With r2SCAN+rVV10, we obtain for RhBr3 in C2/m, monoclinic (at 300 K) a median free path of the heat carriers of 44 nm, a median heat-carrier speed of 1.8 km s⁻¹ and a median phonon lifetime (heat-carrying modes) of 21 ps.
Calculations on Ba3EuRu2O9 in P6_3/mmc, hexagonal (at 300 K) with r²SCAN yield a median free path of the heat carriers of 2.7 nm, a median heat-carrier speed of 2.0 km s⁻¹ and a median phonon lifetime (heat-carrying modes) of 1.8 ps.
Calculations on SrHfN2 in P4/nmm, tetragonal (at 600 K) with r²SCAN yield a median free path of the heat carriers of 5.0 nm, a median heat-carrier speed of 2.7 km s⁻¹ and a median phonon lifetime (heat-carrying modes) of 2.2 ps.
With r2SCAN+U, we obtain for MnVF4 in P2_1/c, monoclinic (at 300 K) a median free path of the heat carriers of 21 nm, a median heat-carrier speed of 2.8 km s⁻¹ and a median phonon lifetime (heat-carrying modes) of 6.2 ps.
Calculations on hexagonal Y2O2S (at 600 K) with r²SCAN yield a median free path of the heat carriers of 26 nm, a median heat-carrier speed of 3.4 km s⁻¹ and a median phonon lifetime (heat-carrying modes) of 7.7 ps.
Calculations on SrAg2P4O12 in P4/nbm (at 300 K) with r²SCAN yield a median free path of the heat carriers of 4.6 nm, a median heat-carrier speed of 1.9 km s⁻¹ and a median phonon lifetime (heat-carrying modes) of 2.8 ps.
Calculations on CaCuGe2O6 in P21/c (at 300 K) with r²SCAN yield a median free path of the heat carriers of 23 nm, a median heat-carrier speed of 2.9 km s⁻¹ and a median phonon lifetime (heat-carrying modes) of 6.6 ps.
With r²SCAN, we obtain for PbFCl-type NdSeF (at 600 K) a median free path of the heat carriers of 7.6 nm, a median heat-carrier speed of 2.5 km s⁻¹ and a median phonon lifetime (heat-carrying modes) of 2.9 ps.